Calculations on orthorhombic PtCo3Fe3Mn (Pmm2) (1:1 superlattice) with MACE-MPA-0 (machine-learned potential) yield a bulk modulus of 174 GPa. With LDA, we obtain for tetragonal MnRb2Br2Cl2 (I4/mmm) (1:1 superlattice) (remark: not the ground state) a bulk modulus of 30 GPa. Calculations on UAs2O6 (C2/m) with MACE-MPA-0+D3(BJ) (machine-learned potential) yield a bulk modulus of 41 GPa. Calculations on monoclinic CaSrGe2N2 (P2_1/m) (2:2 superlattice) with PBEsol yield a bulk modulus of 80 GPa. With rev-vdW-DF2, we obtain for BiSeCl (P63mc) a bulk modulus of 24 GPa. Calculations on cubic PdYbSb (F-43m) with PBEsol yield a bulk modulus of 86 GPa. With EAM (force field), we obtain for Ni2ZrTi (C2/m) (2 + 2 superlattice) (remark: doubtful: it relaxed to a cell whose proportions differ from the given one's by over 8%) a bulk modulus of 123 GPa. Calculations on rock-salt SrO with MACE-MPA-0+D3(BJ) (machine-learned potential) yield a bulk modulus of 92 GPa. Experiment gives it a bulk modulus of 88 GPa (rocksalt, adiabatic). With PET-OMAD-S (machine-learned potential), we obtain for orthorhombic InIr2Ca2 (Immm) a bulk modulus of 88 GPa. Calculations on hexagonal Co2Ru2MoNb (P-6m2) (1:1 superlattice) with MACE-MPA-0 (machine-learned potential) yield a bulk modulus of 270 GPa. With GFN1-xTB (tight binding), we obtain for Si2SnGe (P-4m2) (2 + 2 superlattice) a bulk modulus of 71 GPa. Calculations on tetragonal Al2Y3Cd (P4/mmm) with PET-OMat-S (machine-learned potential) yield a bulk modulus of 61 GPa. With PET-OMat-S (machine-learned potential), we obtain for triclinic Cu2ScLaCa2Se6 (P-1) (2:2 superlattice) a bulk modulus of 48 GPa. With MACE-MPA-0 (machine-learned potential), we obtain for orthorhombic CoMg2Ba (Cmcm) a bulk modulus of 32 GPa. With PET-MAD-S 1.6 (machine-learned potential), we obtain for rhombohedral NbScN2 (R3m) a bulk modulus of 243 GPa. With PET-OMat-S (machine-learned potential), we obtain for trigonal In3Au2 (P-3m1) a bulk modulus of 50 GPa. With MACE-MPA-0 (machine-learned potential), we obtain for tetragonal FeNbZr (P4/mmm) (1:1 superlattice) a bulk modulus of 145 GPa. Calculations on tetragonal AgPN2 (I-42d) with PET-OMat-S+D3(BJ) (machine-learned potential) yield a bulk modulus of 187 GPa. With MACE-MPA-0 (machine-learned potential), we obtain for tetragonal Pt3Nb (I4/mmm) a bulk modulus of 274 GPa. With PET-MAD-S 1.6 (machine-learned potential), we obtain for ZrNbMo2Ge2 (Pmn21) a bulk modulus of 164 GPa. Calculations on cubic InBr (Fm-3m) with AFQMC yield a bulk modulus of 18 GPa. With MACE-MPA-0 (machine-learned potential), we obtain for Zn2SiGeP4 (Pc) (2 + 2 superlattice) a bulk modulus of 78 GPa. Calculations on TaNbCo4 (F-43m) (1 + 1 superlattice) with SevenNet-0 (machine-learned potential) yield a bulk modulus of 208 GPa. With MACE-MPA-0 (machine-learned potential), we obtain for monoclinic Zn4Mg2S4TeSe (Cm) a bulk modulus of 53 GPa.